Calculated properties

formula & symmetry & theory & calculated band gap [eV] \\
\hline
Na2As2SeS3 & No. 1 & an optimally tuned hybrid with spin-orbit coupling & 2.83 \\
Rb(AsF3)(BF4) & P-1 & HSE06 hybrid DFT & 7.73 \\
Sc2Ba3H2O5 & No. 139 & DD-r2SCANH with spin-orbit coupling & 5.85 \\
cesium dibromoiodate(I) & No. 62 & DD-r2SCANH with spin-orbit coupling & 3.99 \\
LiIO2F2 & No. 74 & HSE06 hybrid DFT & 5.08 \\
AlInCl4 & No. 88 & HSE06+D3 & 5.06 \\
BaGeO3 & P-1 & HSE06 hybrid DFT & 5.19 \\
NiK2Se2 & No. 71 & HSE06 hybrid DFT & 1.98 \\